ωB97X-D3(BJ) run on transition state of the gas-phase oxidative addition WCp2 + Cl2 → WCp2Cl2, triplet pathway finished: scissile Cl–Cl bond length = 1.98 Å, Mayer bond index of the cleaving Cl–Cl bond = 1.09, W-Cl bond distance, shorter forming bond = 3.96 Å, Mayer bond order between W and Cl in the shorter forming bond = 0.02, interatomic distance of the longer forming W-Cl bond = 5.18 Å, MBO(W-Cl), longer forming bond = 0.00
ωB97X-D3(BJ) run on transition structure for RhCl3(CO) formation from RhCl(CO) and Cl2 by gas-phase oxidative addition, singlet pathway (remark: spin-contaminated) finished: scissile Cl–Cl bond length = 2.67 Å, Mayer bond index of the cleaving Cl–Cl bond = 0.29, Rh-Cl bond distance, shorter forming bond = 2.24 Å, Mayer bond order between Rh and Cl in the shorter forming bond = 0.88, interatomic distance of the longer forming Rh-Cl bond = 3.45 Å, MBO(Rh-Cl), longer forming bond = 0.08